Q: What does rev-vdW-DF2 give for SiH3CH3 adsorbed on Ni/Si-terminated NiSi(111) precovered with 1.9 dmap per nm² (1.54 nm² cell, dmap: 1-dimethylamino-2-propoxide) (remark: an adsorbed state may be short-lived; the layer has a lower arrangement that the search missed)?
A: The adsorbate net charge from Bader charge analysis is -0.03 e, the work-function difference between the surface with and without the adsorbate is 0.40 eV and the top harmonic vibrational frequency of the adsorbed species is 3014 cm^-1.

Task: estimate the HISS result for H_{i} in wurtzite beryllium monoxide (spin-polarized, total moment 1 μB at charge state 0 and 0 μB at charge state -1) (remark: one charge is never the lowest (negative U)).
Answer: mass-weighted structural difference ΔQ = (Σ mi ΔR_i²)^½ between charge states 0 and -1 1.51 amu^½ Å and maximum displacement of any atom between the q = 0 and q = -1 geometries 0.22 Å

Q: What does r2SCAN give for an O atom (bonded to 2 Ga and 1 Zn; 3.38 Å from the defect) at an O vacancy holding two H (charge +2; as one H on metal and a hydroxyl; the missing O was bonded to 1 Ga and 3 Zn; nearest metals Zn at 1.7 Å, Zn at 2.0 Å, Zn at 2.9 Å, Ga at 3.0 Å and Zn at 3.1 Å) in a-Ga-Zn-O (cation ratio Ga:Zn = 1:2) (remark: such values missed their lab check; a learned potential made the glass; includes a lasting rearrangement of the glass; the sign means little, as η is near 1)?
A: The NQCC C_Q for ¹⁷O is 4.67 MHz and the asymmetry parameter η of the electric field gradient tensor is 0.91.

Q: What does r2SCAN molecular dynamics give for the recoil ejection of H from the surface of Ge(100)-(2×1) in the aligned arrangement of SH and H, one of each per dimer, the SH all on the same side of the row (PKA: outermost H with 1 H–S bond to the surface, E_PKA = 4.562 eV, direction: outward normal, cell: 1.28 nm², temperature: 0 K, one trajectory)?
A: The max. H restoring force is 3.24 eV/Å, the vertical distance risen by H at the point of strongest force is 1.14 Å, the emission angle with respect to the normal at the moment the hydrogen escapes the surface is 60 °, the kinetic energy of the outgoing hydrogen atom transverse to the surface normal as it comes free is 0.60 eV, the slab kinetic energy as the H atom clears the surface is 0.05 eV and the maximum substrate atom displacement at the moment of H escape is 0.08 Å.

Q: What does RPBE on rescaled PBEsol geometries give for atomic phosphorus adsorbed on the (0001) surface of elemental ruthenium (Ru) (P63/mmc, #194) (unreconstructed vicinal (01-19), alternating A and B steps, mean terrace width 10.5 Å, P at the A step (close-packed, square microfacet), one per 8.1 Å of step, bonded to 2 step-foot, 2 step-edge and 1 terrace Ru) (remark: not checked against measurements)?
A: The relative energy ΔE with respect to the most favorable terrace site is -0.66 eV.

Task: estimate the DD-PBE0 on HSE06 geometries result for Ge on Zr's site next to N on O's site in monoclinic ZrO2 (P21/c) (charge 0, spin 1/2, on the O site with 3 Zr at a mean 2.09 Å, about C1 symmetry, nucleus: O with 3 Zr at 2.03 to 2.17 Å, 3.01 Å from the atom with the most spin) (remark: this charge is never the stable one).
Answer: ¹⁷O A_iso -4.19 MHz, anisotropic part b of the ¹⁷O hyperfine interaction (A∥ = a_iso + 2b) -3.16 MHz, quadrupolar coupling constant χ of oxygen-17 -0.67 MHz and integrated spin magnetization in the atom's Voronoi volume 0.019 electrons

Task: estimate the r2SCAN result for an H atom (neighbours Ga at 1.80 Å (which has 4 O), Ga at 1.81 Å (4 O); nearest O at 2.51 and 2.54 Å; H at 2.26 Å) at an O vacancy holding two H (charge +2; as one H on metal and a hydroxyl; the missing O was bonded to 1 In and 2 Ga; nearest metals Ga at 1.8 Å, Ga at 1.9 Å, In at 2.3 Å, Ga at 3.1 Å and Ga at 3.3 Å) in a-In-Ga-O (cation ratio In:Ga = 1:5) (remark: such values missed their lab check, which had only other elements; a learned potential made the glass).
Answer: ²H C_Q 0.062 MHz and asymmetry parameter η of the electric field gradient tensor 0.06

Task: estimate the r2SCAN result for the Ti_{Hf}–P_{Si} pair in hafnon (hafnium(IV) silicate) (charge +1, C2v symmetry, local vibrational mode: the only one) (remark: its lab check passed, but had no case like this; may lie within the host's longitudinal optical band).
Answer: harmonic vibrational frequency 1133 cm^-1

Task: estimate the PBEsol on HSE06 geometries result for the Va_{Al}–Si_{Al} pair in wurtzite aluminium nitride (charge +1, spin 3/2, about C1 symmetry, nucleus: Al with 4 N at 1.87 to 1.89 Å, 4.64 Å from the atom with the most spin) (remark: the ground state is unsure; the isotropic part lacks core polarization).
Answer: isotropic component of the aluminum-27 hyperfine interaction -7.48 MHz and ²⁷Al dipolar hyperfine coupling b (A∥ = a_iso + 2b) 0.28 MHz

Q: What does r2SCAN give for a Ga atom (bonded to 4 O; to 5 O without the defect; 3.98 Å from the defect) at an O vacancy holding two H (charge 0; as two H on metals; the missing O was bonded to 2 In and 2 Ga; nearest metals Ga at 2.0 Å, Ga at 2.0 Å, In at 2.6 Å, In at 2.6 Å and Ga at 3.5 Å) in amorphous In-Ga oxide (In:Ga = 2:1) (remark: not checked against measurements; a learned potential made the glass; with the core hole its sign may differ)?
A: The initial-state Ga 1s binding energy relative to the average for gallium in the defect-free film is -0.15 eV and the initial-state Ga 1s core-level shift (CLS) from the same atom's binding energy in the pristine structure is 0.03 eV.

Task: estimate the optB88-vdW on rev-vdW-DF2 geometries result for an ordered monolayer of the phosphonic acid C8H19O3P (R-PO(OH)2 → RPO3H* + ½ H2, R = octyl) on bare Re(0001) (3.81 molecules per nm², 1 per cell) (remark: not checked against measurements; noisy by about 0.05 eV).
Answer: work function of the bare surface 5.26 eV

Task: estimate the PBEsol result for Si self-diffusion along the Σ19 (331)[1-10] symmetric tilt grain boundary in diamond-cubic Si (q = 0) (remark: not checked against measurements; not relaxed in its magnetic state).
Answer: Em^vac along [1-10] for Si 0.83 eV and Em^vac along [11-6] for Si 1.30 eV

Q: What does r2SCAN give for V_C near the SiO2/4H-SiC(1-100) interface (2.1 Å into the 4H-SiC from interface 2, at a site bonded to 4 Si, Fermi level at the VBM of 4H-SiC, against graphite) (remark: one site in one model; the defect moves or rebonds away from this site; not checked against measurements)?
A: The ΔHf (q = +2) is 1.63 eV and the ΔHf (q = +1) is 2.82 eV.

Task: estimate the r2SCAN result for a near-interface O vacancy with 2 N substituted for 2 O beside it, for amorphous HfO2 on amorphous In2O3 (6.5 Å deep in a-In2O3, measured from interface 1) (remark: one site in one model; shallow levels aren't counted; involves a charge at which two N have bonded as N2 or its anion; the defect moves or rebonds away from this site; includes a wider rearrangement of the stack).
Answer: stable defect charge from VBM to CBM of amorphous In2O3 6 e

Q: What does r2SCAN + T-matrix and Boltzmann transport give for Cr_{C} in diamond (carbon) (q = -1, 1 unpaired spin, defect density 1e20 cm⁻³, without phonon-carrier scattering) (remark: this method missed its lab check on dopants that give free carriers; leaves out scattering by the defect's spin or reorientation; rough, as its electronic state depends on the k-points)?
A: The phonon heat conductivity at a temperature of 200 K is 997 W/mK, the phonon heat conductivity at a temperature of 400 K is 491 W/mK and the phonon heat conductivity at a temperature of 600 K is 420 W/mK.

Task: estimate the ωB97X-D3(BJ) result for the gas-phase protolysis Pt(CH3)2CpCl + HCl → Pt(CH3)CpCl2 + CH4.
Answer: entropy of the singlet transition state for step 1 of 2 relative to the separated reactants at 298 K and 1 bar -145.6 J/(mol K) and ΔZPVE (TS minus isolated reactants, singlet PES, step 1 of 2) 1.8 kJ mol⁻¹